Calculated properties

amorphous-phase GeS2, reaction Ge-S + HCl → Ge-Cl + H-S of one molecule with one Ge-S bond, at one 2.34 Å bond picked for a low transition state, with the attacked Ge bonded to 2 S, and the leaving S to 2 Ge at an angle of 83° to the bond by transition-state theory on r2SCAN+rVV10 (remark: not checked against measurements; a learned potential made the glass; no tunnelling or back reaction) => log10(A/s⁻¹) at 25 °C (ZPE term included in A) 13.6, common logarithm of the rate constant in s⁻¹ at T = 400 °C, given a molecule neighboring the bond 11.6, base-10 logarithm of the per-bond reaction rate in s⁻¹ under equilibrium with the gas phase (p = 1 bar, T = 400 °C) 4.9, log10(A/s⁻¹) at 400 °C (ZPE term included in A) 13.0, common logarithm of the rate constant in s⁻¹ at T = 900 °C, given a molecule neighboring the bond 12.0, base-10 logarithm of the per-bond reaction rate in s⁻¹ under equilibrium with the gas phase (p = 1 bar, T = 900 °C) 5.4
compacted amorphous SiO2, reaction Si-O + H2 → Si-H + H-O of one molecule with one Si-O bond, at one 1.61 Å bond picked as typical, with the attacked Si bonded to 4 O, and the leaving O to 2 Si at an angle of 142° to the bond by transition-state theory on r2SCAN+rVV10 (remark: not checked against measurements; the glass is a bond-switching model; no tunnelling or back reaction) => log10(A/s⁻¹) at 900 °C (ZPE term included in A) 10.3
a-SiC:H (42 at.% H, Si40C44H60), reaction Si-CH3 + H2S → Si-SH + CH4 of one molecule with one Si-CH3 bond, at one 1.89 Å bond picked as typical, with the attacked Si bonded to 4 C, and the leaving C to 3 H and 1 Si at angles of 111°, 111° and 112° to the bond by transition-state theory on r2SCAN+rVV10 (remark: not checked against measurements; the glass is a bond-switching model; no tunnelling or back reaction) => log10(A/s⁻¹) at 900 °C (ZPE term included in A) 13.2
amorphous SiO_x network with stoichiometry x = 1.75 (represented by Si40O70), reaction Si-Si + HCl → Si-Cl + H-Si of one molecule with one Si-Si bond, at one 2.35 Å bond picked for a low transition state, with the attacked Si bonded to 3 O and 1 Si, and the leaving Si to 3 O and 1 Si at angles of 102°, 103° and 132° to the bond by transition-state theory on r2SCAN+rVV10 (remark: not checked against measurements; the glass is a bond-switching model; the highest of 2 saddles; no tunnelling or back reaction) => log10(A/s⁻¹) at 900 °C (ZPE term included in A) 12.6
amorphous GeSe2, reaction Se-Se + HBr → Se-Br + H-Se of one molecule with one Se-Se bond, at one 2.41 Å bond picked for a low transition state, with the attacked Se bonded to 1 Ge and 1 Se, and the leaving Se to 1 Ge and 1 Se at an angle of 86° to the bond by transition-state theory on r2SCAN+rVV10 (remark: not checked against measurements; a learned potential made the glass; no tunnelling or back reaction) => log10(A/s⁻¹) at 900 °C (ZPE term included in A) 12.7
amorphous-phase Ta2O5, reaction Ta-O + CH3OH → Ta-OCH3 + H-O of one molecule with one Ta-O bond, at one 1.84 Å bond picked as typical, with the attacked Ta bonded to 6 O, and the leaving O to 2 Ta at an angle of 145° to the bond by transition-state theory on r2SCAN+rVV10 (remark: not checked against measurements; a learned potential made the glass; other bonds change too; includes the molecule's move from another atom, where it may react more easily; rough, as the saddle's unstable mode wasn't resolved; the attacked bond doesn't fully break; a higher saddle may lie on the way; the search may have missed a lower form; no tunnelling or back reaction) => log10(A/s⁻¹) at 25 °C (ZPE term included in A) 12.5, log10(A/s⁻¹) at 400 °C (ZPE term included in A) 12.5, log10(A/s⁻¹) at 900 °C (ZPE term included in A) 12.5
amorphous organosilicate dielectric (SiCOH) containing one -CH3 group per silicon atom (simulated as Si22C22O33H66), reaction Si-CH3 + CH3OH → Si-OCH3 + CH4 of one molecule with one Si-CH3 bond, at one 1.86 Å bond picked as typical, with the attacked Si bonded to 2 O and 2 C, and the leaving C to 3 H and 1 Si at angles of 110°, 111° and 112° to the bond by transition-state theory on r2SCAN+rVV10 (remark: not checked against measurements; the glass is a bond-switching model; no tunnelling or back reaction) => log10(A/s⁻¹) at 900 °C (ZPE term included in A) 12.7
amorphous SiO2 with one OH group to six Si (modelled as Si36O75H6), reaction Si-O + CH3OH → Si-OCH3 + H-O of one molecule with one Si-O bond, at one 1.63 Å bond picked for a low transition state, with the attacked Si bonded to 4 O, and the leaving O to 2 Si at an angle of 136° to the bond by transition-state theory on r2SCAN+rVV10 (remark: not checked against measurements; the glass is a bond-switching model; other bonds change too; no tunnelling or back reaction) => log10(A/s⁻¹) at 900 °C (ZPE term included in A) 13.6
amorphous-phase InGaZnO4, reaction Zn-O + H2 → Zn-H + H-O of one molecule with one Zn-O bond, at one 2.06 Å bond picked as typical, with the attacked Zn bonded to 5 O, and the leaving O to 2 Zn and 2 In at angles of 84°, 115° and 138° to the bond by transition-state theory on r2SCAN+rVV10 (remark: not checked against measurements; a learned potential made the glass; reducing the cations instead may be far more favourable; no tunnelling or back reaction) => log10(A/s⁻¹) at 25 °C (ZPE term included in A) 13.4, log10(A/s⁻¹) at 400 °C (ZPE term included in A) 12.9, log10(A/s⁻¹) at 900 °C (ZPE term included in A) 12.7
a-SiOCN containing 11 at.% H (Si40O40N18C10H14 cell), reaction Si-O + CH3OH → Si-OCH3 + H-O of one molecule with one Si-O bond, at one 1.62 Å bond picked as typical, with the attacked Si bonded to 2 O and 2 N, and the leaving O to 2 Si at an angle of 130° to the bond by transition-state theory on r2SCAN+rVV10 (remark: not checked against measurements; the glass is a bond-switching model; no tunnelling or back reaction) => log10(A/s⁻¹) at 900 °C (ZPE term included in A) 12.9
silicon oxycarbide (amorphous, 9 at% C, 0 at% H, model formula Si42C10O64), reaction Si-O + HBr → Si-Br + H-O of one molecule with one Si-O bond, at one 1.67 Å bond picked for a low product, with the attacked Si bonded to 4 O, and the leaving O to 2 Si at an angle of 133° to the bond by transition-state theory on r2SCAN+rVV10 (remark: not checked against measurements; the glass is a bond-switching model; no tunnelling or back reaction) => log10(A/s⁻¹) at 900 °C (ZPE term included in A) 12.4
amorphous Hf2Si2O5N2, reaction Si-O + NH3 → Si-NH2 + H-O of one molecule with one Si-O bond, at one 1.59 Å bond picked as typical, with the attacked Si bonded to 4 O, and the leaving O to 1 Si and 1 Hf at an angle of 129° to the bond by transition-state theory on r2SCAN+rVV10 (remark: not checked against measurements; a learned potential made the glass; other bonds change too; the highest of 2 saddles; includes the molecule's move from another atom, where it may react more easily; a higher saddle may lie on the way; no tunnelling or back reaction) => log10(A/s⁻¹) at 25 °C (ZPE term included in A) 15.7, log10(A/s⁻¹) at 400 °C (ZPE term included in A) 14.4, log10(A/s⁻¹) at 900 °C (ZPE term included in A) 14.1
amorphous-phase Al3O3N, reaction Al-O + NH3 → Al-NH2 + H-O of one molecule with one Al-O bond, at one 1.98 Å bond picked for a low transition state, with the attacked Al bonded to 4 O and 1 N, and the leaving O to 3 Al at angles of 89° and 138° to the bond by transition-state theory on r2SCAN+rVV10 (remark: not checked against measurements; a learned potential made the glass; other bonds change too; includes the molecule's move from another atom, where it may react more easily; rough, as the saddle's unstable mode wasn't resolved; the attacked bond doesn't fully break; a higher saddle may lie on the way; no tunnelling or back reaction) => log10(A/s⁻¹) at 25 °C (ZPE term included in A) 14.0, log10(A/s⁻¹) at 400 °C (ZPE term included in A) 13.3, log10(A/s⁻¹) at 900 °C (ZPE term included in A) 13.1
amorphous hydrogenated silicon-rich nitride (SiN:H) with 13 atomic percent hydrogen (simulation cell Si52N56H16), reaction Si-H + H2 → Si-H + H2 of one molecule with one Si-H bond, at one 1.48 Å bond picked as typical, with the attacked Si bonded to 1 H and 3 N, and the leaving H to 1 Si by transition-state theory on r2SCAN+rVV10 (remark: not checked against measurements; the glass is a bond-switching model; other bonds change too; no tunnelling or back reaction) => log10(A/s⁻¹) at 900 °C (ZPE term included in A) 11.4
amorphous-phase AlN, reaction Al-N + H2S → Al-SH + H-N of one molecule with one Al-N bond, at one 1.84 Å bond picked for a low transition state, with the attacked Al bonded to 4 N, and the leaving N to 4 Al at angles of 87°, 119° and 125° to the bond by transition-state theory on r2SCAN+rVV10 (remark: not checked against measurements; a learned potential made the glass; other bonds change too; the attacked bond doesn't fully break; no tunnelling or back reaction) => log10(A/s⁻¹) at 25 °C (ZPE term included in A) 13.9, log10(A/s⁻¹) at 400 °C (ZPE term included in A) 13.5, log10(A/s⁻¹) at 900 °C (ZPE term included in A) 13.4
amorphous SrTiO3, reaction Sr-O + H2 → Sr-H + H-O of one molecule with one Sr-O bond, at one 2.54 Å bond picked for a low transition state, with the attacked Sr bonded to 7 O, and the leaving O to 1 Ti and 3 Sr at angles of 100°, 104° and 146° to the bond by transition-state theory on r2SCAN+rVV10 (remark: not checked against measurements; a learned potential made the glass; other bonds change too; reducing the cations instead may be far more favourable; includes the molecule's move from another atom, where it may react more easily; the attacked bond doesn't fully break; no tunnelling or back reaction) => log10(A/s⁻¹) at 25 °C (ZPE term included in A) 13.8, log10(A/s⁻¹) at 400 °C (ZPE term included in A) 13.1, log10(A/s⁻¹) at 900 °C (ZPE term included in A) 12.8
amorphous-phase As2Se3, reaction As-As + HF → As-F + H-As of one molecule with one As-As bond, at one 2.52 Å bond picked as typical, with the attacked As bonded to 2 Se and 1 As, and the leaving As to 2 Se and 1 As at angles of 93° and 106° to the bond by transition-state theory on r2SCAN+rVV10 (remark: not checked against measurements; a learned potential made the glass; the highest of 3 saddles; a higher saddle may lie on the way; no tunnelling or back reaction) => log10(A/s⁻¹) at 25 °C (ZPE term included in A) 14.4, common logarithm of the rate constant in s⁻¹ at T = 400 °C, given a molecule neighboring the bond 2.6, base-10 logarithm of the per-bond reaction rate in s⁻¹ under equilibrium with the gas phase (p = 1 bar, T = 400 °C) -3.8, log10(A/s⁻¹) at 400 °C (ZPE term included in A) 13.6, common logarithm of the rate constant in s⁻¹ at T = 900 °C, given a molecule neighboring the bond 7.1, base-10 logarithm of the per-bond reaction rate in s⁻¹ under equilibrium with the gas phase (p = 1 bar, T = 900 °C) 0.6
carbon-doped oxide (SiCOH) with one CH3 for every three Si (amorphous Si30C10O55H30 model), reaction Si-O + HBr → Si-Br + H-O of one molecule with one Si-O bond, at one 1.63 Å bond picked as typical, with the attacked Si bonded to 3 O and 1 C, and the leaving O to 2 Si at an angle of 144° to the bond by transition-state theory on r2SCAN+rVV10 (remark: not checked against measurements; the glass is a bond-switching model; the attacked bond doesn't fully break; a higher saddle may lie on the way; no tunnelling or back reaction) => log10(A/s⁻¹) at 900 °C (ZPE term included in A) 12.0
amorphous SiO_x network with stoichiometry x = 1.5 (represented by Si44O66), reaction Si-O + NH3 → Si-NH2 + H-O of one molecule with one Si-O bond, at one 1.64 Å bond picked for a low transition state, with the attacked Si bonded to 3 O and 1 Si, and the leaving O to 2 Si at an angle of 141° to the bond by transition-state theory on r2SCAN+rVV10 (remark: not checked against measurements; the glass is a bond-switching model; no tunnelling or back reaction) => log10(A/s⁻¹) at 25 °C (ZPE term included in A) 15.0, common logarithm of the rate constant in s⁻¹ at T = 400 °C, given a molecule neighboring the bond 5.9, base-10 logarithm of the per-bond reaction rate in s⁻¹ under equilibrium with the gas phase (p = 1 bar, T = 400 °C) 1.0, log10(A/s⁻¹) at 400 °C (ZPE term included in A) 13.7, common logarithm of the rate constant in s⁻¹ at T = 900 °C, given a molecule neighboring the bond 8.9, base-10 logarithm of the per-bond reaction rate in s⁻¹ under equilibrium with the gas phase (p = 1 bar, T = 900 °C) 2.9
amorphous-phase Si2N2O, reaction Si-O + H2S → Si-SH + H-O of one molecule with one Si-O bond, at one 1.63 Å bond picked for a low transition state, with the attacked Si bonded to 3 O and 1 N, and the leaving O to 2 Si at an angle of 122° to the bond by transition-state theory on r2SCAN+rVV10 (remark: not checked against measurements; a learned potential made the glass; the attacked bond doesn't fully break; no tunnelling or back reaction) => log10(A/s⁻¹) at 900 °C (ZPE term included in A) 12.9
amorphous-phase Al2SiO5, reaction Al-O + HCl → Al-Cl + H-O of one molecule with one Al-O bond, at one 1.92 Å bond picked for a low transition state, with the attacked Al bonded to 5 O, and the leaving O to 3 Al at angles of 124° and 127° to the bond by transition-state theory on r2SCAN+rVV10 (remark: not checked against measurements; a learned potential made the glass; no tunnelling or back reaction) => log10(A/s⁻¹) at 25 °C (ZPE term included in A) 13.0, log10(A/s⁻¹) at 400 °C (ZPE term included in A) 12.8, log10(A/s⁻¹) at 900 °C (ZPE term included in A) 12.8